Simulation summary

At the DFT (LDA) level, Rb2HfClBr5 (I4mm) shows a calculated direct gap Eg,dir of 2.994 eV.
According to DFT-PBEsol, InGaNAs (R3m, rhombohedral) (-3% biaxial strain in the (0001) plane) (remark: without LO-TO splitting) has a highest optical phonon frequency at Γ of 553 1/cm.
According to hybrid DFT (HSE06), Ti3C (R-3c) (on the lattice of Ti3O) (remark: without LO-TO splitting) has a highest optical phonon frequency at Γ of 682 1/cm.
At the r2SCAN+SOC level, LuFeNO (P4/mmm, tetragonal) shows a density of states within about 0.2 eV of the Fermi energy of 0.411 states/eV per atom, a maximum site-projected spin moment of 3.586 Bohr magnetons and a highest atom-resolved orbital moment mL in absolute value of 0.065 Bohr magnetons.
At the SOGGA11 level, CoPt₂ (C2/m, monoclinic) shows a density of states within about 0.4 eV of the Fermi energy of 1.249 states/eV per atom, an electron spin polarization in an energy window around EF of -38.50 % and a maximum site-projected spin moment of 1.976 Bohr magnetons.
According to PET-OMat-S (machine-learned potential), Ti2AlC (R-3m) (-1.5% biaxial strain in the (11-20) plane) has a strain energy of 6.140 meV/atom and a mean biaxial stress (tension positive) of -4.777 GPa.
According to DFT (r2SCAN), AuB (P4/nmm, tetragonal) (on the lattice of IrB) has a ρ0λ along c of 6.172 10⁻¹⁶ Ω m².
At the DFT-PBEsol level, Ba₂AsP₇ (P1, triclinic) shows a Voigt–Reuss–Hill shear modulus of 11.71 GPa, a VRH-averaged elastic modulus E of 29.46 GPa, a Poisson's ratio (Voigt–Reuss–Hill average) of 0.258, a polycrystalline longitudinal elastic wave velocity vl of 3.111 km/s and a speed of sound (shear waves, polycrystal) of 1.777 km/s.
At the DFT (r2SCAN) level, Nb6Pt3CuNi2 (C2/m) (at 10 GPa) shows an atomic volume of 14.7 Å3/atom.
As measured, Ca2Nb2O7 (phase not stated) has a band gap of 4.3 eV (powder). According to GW (G0W0@HSE06), Ca₂Nb₂O₇ (C2/m, monoclinic) has a calculated band gap Eg of 6.85 eV.
At the SevenNet-l3i5 (machine-learned potential) level, Tl₃IBr₂ (Immm, orthorhombic) shows an atomic volume of 40.6 Å3/atom.
At the DFT-PBEsol level, CsSnF₂Br (Cm, monoclinic) (+1.5% uniaxial strain along [010]) shows a static dielectric constant of 13.2.